Simulation summary

Compound & System & Method & Remark & Slab LUMO energy vs. vacuum after reaction, with any gas-phase product removed [eV] \\
\hline
Ge(111), with one H on each top Ge atom & etch step (*Ge)SiBr3 + H2O(g) → *GeH + SiBr3(OH)(g) (H2O breaking the last Si-Ge back bond), 1.25 nm² cell & r²SCAN+rVV10 & its k-points omit Γ, so the gap may be too wide & -3.20 \\